Calculated properties

Q: What does r²SCAN+rVV10 give for In3Ga3WO12 in R3 (-1% (0001) biaxial strain)?
A: The average volume per atom is 11.1 Å3/atom.

Task: estimate the PBEsol result for TiSi in Cmmm.
Answer: lowest zone-center optical phonon frequency (negative if imaginary) 149.9 1/cm

Task: estimate the PBE result for BaSrFeBiSe6 in F-43m (external pressure of 1.5 GPa).
Answer: calculated band gap 0.00 eV

Task: estimate the PBE result for LiAuTe in Fddd (+3% uniaxial deformation along [010], cell otherwise fixed).
Answer: total energy per atom referenced to zero strain 2.173 meV per atom and σ (uniaxial, tension positive) 0.939 GPa

Task: estimate the BLYP result for antiperovskite Mn3GaC (spin-paired calculation) (remark: doubtful: it includes the strain energy of another functional's geometry).
Answer: ΔE vs. FM start 179.7 meV per Mn atom

Q: What does LDA give for MgCd2S3 in P63mc (external pressure of 4.5 GPa)?
A: The average volume per atom is 22.3 Å3/atom.

Q: What does MACE-MPA-0 (machine-learned potential) give for rhombohedral perovskite AlBiO3?
A: The average volume per atom is 11.6 Å3/atom.

Task: estimate the LDA result for MoSeTe in P-3m1 (-2.4% (0001) biaxial strain).
Answer: average volume per atom 20.7 Å3/atom

Q: What does rVV10+U give for BaSrZrPbO6 in Pmmm (fixed BaSrZrTiO6 cell) (remark: doubtful)?
A: The harmonic average of the effective mass of holes over crystal directions is 0.793 mₑ.

Q: What does PBEsol give for HfSnTe4 in Imma?
A: The calculated density is 7.176 g/cm^3, the mean nearest-neighbour distance is 2.880 Å, the cell length a is 7.777 Å, the unit-cell edge length b is 8.110 Å, the c lattice constant is 11.85 Å and the average Te-site bond length (3 nearest neighbors) is 2.925 Å.

Task: estimate the PBE result for In4AsP3 in Cc (remark: doubtful: the gap is so narrow that the bands may be inverted).
Answer: harmonic average of the effective mass of holes over crystal directions 0.063 mₑ

Task: estimate the PBEsol result for Sr2PbTiO6 in P4mm.
Answer: electron band mass 0.32 mₑ

Q: What does PBE+D3 give for SnSSe in P2/m (under uniaxial strain of +3% in the [001] direction)?
A: The calculated minimum vertical band gap is 0.985 eV.

Q: What does r2SCAN give for hexagonal ReB2?
A: The lowest zone-center optical phonon frequency (negative if imaginary) is 153.1 1/cm.

Task: estimate the PET-OMat-S (machine-learned potential) result for TiNbO4 in Cmmm (+3% uniaxial strain along [001]).
Answer: average volume per atom 11.6 Å3/atom

Task: estimate the PBEsol result for BiSbSeTe2 in Cm.
Answer: cell length a 20.08 Å, unit-cell edge length b 4.236 Å, c lattice constant 7.314 Å, calculated density 7.148 g/cm^3, mean nearest-neighbour distance 2.963 Å and cell angle beta (conventional cell) 96.78 deg

Task: estimate the PBEsol result for CoNiGeSi in Pmc21 (shear strain of +5.4% between the [001] and [100] directions).
Answer: electronic density of states near the Fermi level (within about 0.2 eV) 0.350 states/eV per atom

Q: What does PBE give for Co2NiRuSi8 in Pmm2?
A: The average volume per atom is 13.5 Å3/atom.

Q: What does PET-OMat-S (machine-learned potential) give for AgLi in P4/mmm?
A: The shear modulus (VRH average) is 11.89 GPa, the E_Hill is 32.42 GPa, the c11 is 43.24 GPa, the c12 is 37.58 GPa, the c13 is 37.61 GPa and the c33 is 43.32 GPa.

Q: What does optB86b-vdW give for TiMo4Cr3N8 in P3m1 (external pressure of 6 GPa)?
A: The calculated band gap is 0.00 eV.

Task: estimate the PBE0@PBE result for GeHf2N4 in I-42d.
Answer: calculated minimum vertical band gap 3.548 eV

Q: What does PBE give for Gd2ScAlO6 in P4/mmm?
A: The ΔHf is -3.14 eV/atom.

Q: What does revTPSS give for HfTaNb2N4 in P2/m (external pressure of 7.5 GPa)?
A: The electronic density of states near the Fermi level (within about 0.2 eV) is 0.382 states/eV per atom.

Q: What does PBE give for Ni4PbP10 in R3m?
A: The total magnetic moment per atom is 0.00 μ_B/atom.

Q: What does revPBE give for Ni3Cu5 in P2/m (-1.5% biaxial strain in the (010) plane) (remark: doubtful)?
A: The electronic density of states near the Fermi level (within about 0.2 eV) is 0.899 states/eV per atom.

Task: estimate the AM05 result for RhNi2Ag in P3m1.
Answer: electronic density of states near the Fermi level (within about 0.2 eV) 1.528 states/eV per atom, Fermi velocity averaged over the Fermi surface 2.080 10⁵ m/s, spin polarization around the Fermi energy -65.04 % and highest spin magnetic moment among all atomic sites 0.793 Bohr magnetons

Q: What does PET-OMAD-S (machine-learned potential) give for In6GaAlP8 in Pm?
A: The shear modulus (VRH average) is 32.62 GPa and the E_Hill is 84.48 GPa.

Q: What does PBE give for a sheet of ReSSe (remark: doubtful: it includes the strain energy of another functional's geometry)?
A: The ΔHf is -0.30 eV/atom.

Task: estimate the r2SCAN result for Ta2W4CN5 in P3m1.
Answer: electronic density of states near the Fermi level (within about 0.4 eV) 0.346 states/eV per atom

Q: What does PBE give for S in P3121?
A: The bulk modulus is 6 GPa.
In experiments on S (orthorhombic, Fddd), the bulk modulus is 7.7 GPa.

Task: estimate the LDA result for GaAlN2 in P3m1.
Answer: electron band mass 0.27 mₑ

Task: estimate the PBEsol result for Fe3Co2Ni2 in Cm.
Answer: shortest Ni–neighbor distance in the first coordination shell 2.383 Å and distance from Ni to its farthest first-shell neighbor 2.806 Å